First-principles data

| Formula | Symmetry | Case | Method | Remark | Result |
|---|---|---|---|---|---|
| the gas-phase addition MoO2Br2 + SiH3N(CH3)2 → MoO(N(CH3)2)(SiH3O)Br2 | - | - | ωB97M-V//ωB97X-D3(BJ) | - | Eckart tunneling factor at the highest transition state (100 °C) 1; Eckart tunneling factor at the highest transition state (200 °C) 1; Eckart tunneling factor at the highest transition state (300 °C) 1; Eckart tunneling factor at the highest transition state (400 °C) 1 |
| amorphous indium-zinc oxide (1:3 In:Zn) | - | O atom (of a hydroxyl; neighbours Zn at 2.06 Å (which has 4 O), In at 2.16 Å (5 O), In at 2.30 Å (6 O); H at 1.019 Å; 1.02 Å from the defect) at interstitial H (charge +1; as a hydroxyl; nearest metals Zn at 2.3 Å, Zn at 2.4 Å, In at 2.6 Å, In at 2.8 Å and In at 2.9 Å) | r²SCAN | not checked against measurements; a learned potential made the glass; without the cell's charged background, about 0.2 eV higher per unit of positive charge; with the core hole its sign may differ | initial-state O 1s binding-energy shift (relative to its element's mean in the defect-free film) 0.98 eV; initial-state O 1s binding-energy shift (relative to the same atom without the defect) 1.02 eV |
| HCO* → CH* + O* step on a θ-CuAl2(101) slab with mixed Al/Cu termination | - | - | rev-vdW-DF2 | not checked against measurements; the surface itself rearranges | reaction energy (each species adsorbed separately) -1.54 eV |
| wurtzite GaN | P63mc | Li on Ga's site next to interstitial H, charge 0, spin 1/2, about Cs symmetry | DD-PBE0 on HSE06 geometries | - | net spin on all the Ga atoms -0.02 electrons; net spin on all the H atoms 0.00 electrons; net spin on all the Li atoms 0.03 electrons; net spin on all the N atoms 0.98 electrons |
| the reaction Rh(acac)(CO)2* + H* → Rh(CO)2* + Hacac* on Rh(211) precovered with 11.2 H per nm² | - | 1.78 nm² cell, Hacac: acetylacetone (enol), acac: acetylacetonate | RPBE//rev-vdW-DF2 | the barrier may be too low, as DFT didn't follow the whole path; DFT didn't follow the whole path | activation barrier from the separately adsorbed reactants 0.33 eV |
| a layer of atomic H on the Al-terminated NiAl(100) surface | - | 10.6 H atoms/nm² | RPBE on rescaled rev-vdW-DF2 geometries | the same calculation in rev-vdW-DF2 missed its lab check on pure metals; the clean slab may be magnetic | mean adsorption energy per H atom (H taken from gaseous ½ H2, negative if exothermic) -0.20 eV |
| baddeleyite-type HfO2 | - | Ba dopant on a Hf site next to a Ti dopant on a Hf site, charge -3, spin 1/2, about C1 symmetry, nucleus: Hf with 7 O at 2.06 to 2.21 Å, 3.2 Å from the atom with the most spin | HSE | - | net spin on the atom (in its Voronoi cell) 0.001 electrons |
| amorphous HfO2 on amorphous InGaZn4O7 | - | Zn atom (bonded to 3 O at 1.97 to 2.06 Å and 1 Zn at 2.79 Å; 1.8 Å from the defect's centre; 5.6 Å into the amorphous InGaZn4O7 from the interface) at an O vacancy (charge 0; 5.5 Å into the amorphous InGaZn4O7 from the interface) in a stack | r2SCAN ΔSCF on HSE06 geometries | atoms' shifts narrowly missed their lab check; one small model of the interface | core-level Zn 2p binding-energy shift (relative to the mean line inside the amorphous InGaZn4O7 without the defect) -0.13 eV |
| amorphous indium gallium zinc oxide with an atomic ratio of In:Ga:Zn = 2:3:1 | - | O atom (neighbours Ga at 1.82 Å (which has 5 O), Ga at 1.86 Å (5 O), In at 2.07 Å (5 O); 3.01 Å from the defect) at an O vacancy (charge 0; the missing O was bonded to 1 In and 2 Ga; nearest metals Ga at 1.6 Å, Ga at 1.6 Å, In at 2.3 Å, Ga at 3.5 Å and Ga at 3.8 Å) | r²SCAN | not checked against measurements; a learned potential made the glass; with the core hole its sign may differ | initial-state O 1s binding-energy shift (relative to its element's mean in the defect-free film) -0.46 eV; initial-state O 1s binding-energy shift (relative to the same atom without the defect) 0.32 eV |
| elementary step NH3* → NH2* + H* on Ir(111) precovered with 1.9 cyclopentadienyl groups per nm² | - | in-plane cell area 1.61 nm² | harmonic transition-state theory on optB88-vdW//rev-vdW-DF2 | the same calculation in rev-vdW-DF2 missed its lab check on clean surfaces' barriers; the layer rearranges into a lower form than its reference; the layer has a lower arrangement that the search missed | log10 of the backward rate constant in s⁻¹ (300 °C, per site at unit coverages) 6.4 |
| a free-standing (101) film of 12 cation layers cut from polar orthorhombic (Pca21) ZrO2 | - | polar axis c, bare, faces named by its polarization as cut | r2SCAN on r2SCAN+rVV10 geometries | not checked against measurements; the film left that phase as it relaxed, and what it became depends on the search | vacuum level at the polarization's positive face minus that at its negative face -0.01 eV |
| trigonal W2C | P-31m, No. 162 | Be diffusion via vacancies, W-site substitutional–vacancy pair, vacancy also on the W site | r²SCAN | not checked against measurements | solute-vacancy binding energy (positive if they attract) 0.15 eV |
| hexagonal VN | P-6m2, No. 187 | Ge diffusion via vacancies, substitutional on the N site, paired with a N vacancy, chemical potentials limited by the elemental phases or spontaneous vacancy formation, competing compounds neglected | r²SCAN | this method missed its lab check; a structure wasn't relaxed in its final electronic state; diffusion in real samples may be far faster | activation energy of diffusion with equilibrium vacancies (V-rich) 4.32 eV; activation energy of diffusion with equilibrium vacancies (N-rich) 7.03 eV |
| Si4O5N2 (amorphous) | - | reaction Si-O + H2 → Si-H + H-O of one molecule with one Si-O bond, one site chosen for a low TS energy: bond length 1.69 Å, Si under attack bound to 3 N and 1 O, departing O bound to 2 Si, ∠Si–O–Si = 94° | r2SCAN on r2SCAN+rVV10 geometries | barely checked against measurements; a learned potential made the glass; other bonds change too; probably about 0.2 eV too low, to judge by coupled cluster on molecules | transition-state energy (relative to the free gas and the empty glass) 1.63 eV; activation barrier (from the molecule's lowest state beside the bond) 1.60 eV |
| F-43m CdTe host with arsenic incorporated at 3.12% of the tellurium lattice positions (4.5×10²⁰ cm⁻³) | - | regular array of uncharged dopant atoms, r2SCAN+rVV10-optimized cell of the undoped host, spin-orbit effects omitted | LAK on r2SCAN geometries | not checked against measurements | dopant scattering potential for holes (rms matrix element times cell volume, between states 0.48 Å⁻¹ apart and 0.18 eV from the band edge) 76 eV Å³ |
| monoclinic (P21/c) HfO2 with Ce on 12.5% of the cation sites | - | clamped to the polar phase's (001) plane at 0% biaxial strain, in its own lowest orientation, one quasi-random Hf28Ce4O64 cell | HSE06 on r2SCAN+rVV10 geometries | not checked against measurements | highest filled level relative to the polar Pca21 film's (aligned at the anions) -0.08 eV; lowest empty level relative to the polar Pca21 film's (aligned at the anions) 0.08 eV |